Computed values

a free-standing Hf0.5Zr0.5O2 slab (parent phase: polar orthorhombic Pca21, orientation: (101), cation layers: 8) (polar axis c, Hf and Zr in alternate planes, with 2 H2O taken up on each face per 37 Å² cell) was studied in r²SCAN+rVV10 (remark: not checked against measurements; it may have no barrier to the lower form; only metastable), where its ⟨d_bond⟩ in cation layer 7 from the P+ face equals 2.135 Å and its ⟨d_bond⟩ in cation layer 8 from the P+ face equals 2.102 Å.
Within r²SCAN+rVV10, a free-standing ZrO2 slab (parent phase: polar orthorhombic Pca21, orientation: (101), cation layers: 8) (polar axis c, with 2 × (O replaced by 2 F) on each face per 37 Å² cell) (remark: not checked against measurements; it may have no barrier to the lower form; only metastable) is found to have a ⟨d_bond⟩ in cation layer 7 from the P+ face of 2.146 Å and a ⟨d_bond⟩ in cation layer 8 from the P+ face of 2.053 Å.
Within r²SCAN+rVV10, a free-standing HfO2 slab (parent phase: polar orthorhombic Pca21, orientation: (001), cation layers: 8) (polar axis c, 1×2 cell, with 1 × (O²⁻ added on the positive face and O²⁻ taken off on the negative face) per 52 Å² cell) (remark: not checked against measurements) is found to have a ⟨d_bond⟩ in cation layer 7 from the P+ face of 2.130 Å and a ⟨d_bond⟩ in cation layer 8 from the P+ face of 2.069 Å.
Within r²SCAN+rVV10, free-standing Al2O3(001) (θ parent phase, C2/m, thickness of 7 cation layers) (indexed on a 11.8 × 2.9 × 5.6 Å cell, bare) (remark: not checked against measurements) is found to have a mean nearest-neighbor cation–anion distance in cation layer 7 from the face with higher E_vac of 1.777 Å.
Within r²SCAN+rVV10, a free-standing (010) film of 10 cation layers cut from β (C2/m) Ga2O3 (indexed on a 12.2 × 3.0 × 5.8 Å cell, with 3 HCl taken up on each face per 69 Å² cell) (remark: not checked against measurements; sensitive to the arrangement of H) is found to have a mean nearest-neighbor cation–anion distance in cation layer 7 from the face with higher E_vac of 1.930 Å, a mean nearest-neighbor cation–anion distance in cation layer 8 from the face with higher E_vac of 1.930 Å, a mean nearest-neighbor cation–anion distance in cation layer 9 from the face with higher E_vac of 1.923 Å and a mean nearest-neighbor cation–anion distance in cation layer 10 from the face with higher E_vac of 1.966 Å.
a cubic MgO (110) slab model (rock salt, Fm-3m, 10 cation layers, no substrate) (2×2 cell, with 3 H2O taken up on each face per 50 Å² cell) was studied in r²SCAN+rVV10 (remark: not checked against measurements; sensitive to the arrangement of H), where its mean nearest-neighbor cation–anion distance in cation layer 7 from the face with higher E_vac equals 2.093 Å, its mean nearest-neighbor cation–anion distance in cation layer 8 from the face with higher E_vac equals 2.095 Å, its mean nearest-neighbor cation–anion distance in cation layer 9 from the face with higher E_vac equals 2.070 Å and its mean nearest-neighbor cation–anion distance in cation layer 10 from the face with higher E_vac equals 2.030 Å.